First-principles data

r2SCAN meta-GGA run on Al2B3N5 (R3m), under biaxial strain of -0.75% in the (0001) plane finished: lowest optical phonon at the zone centre (negative if imaginary) = 148.3 cm⁻¹, mean lattice thermal conductivity at 300 K = 89.95 W/(m K), lattice thermal conductivity across the c axis at 300 K = 111.1 W/(m K), mean lattice thermal conductivity at 300 K with a single isotope of each element = 93.97 W/(m K)
r2SCANh run on ZnCd3Se4 (Amm2), +3.6% [010]/[100] shear strain finished: calculated band gap = 1.62 eV
r2SCAN meta-GGA run on Ni2Cu3 (C2/m) finished: density = 9.331 g/cm³, mean distance to the nearest neighbour = 2.479 Å, lattice constant a = 7.837 Å, lattice constant b = 3.540 Å, lattice constant c = 5.549 Å, β of the conventional cell = 134.6 °
PET-MAD-S 1.6 (machine-learned potential) run on NbP4 (C2/c) finished: lowest optical phonon at the zone centre (negative if imaginary) = 132.1 cm⁻¹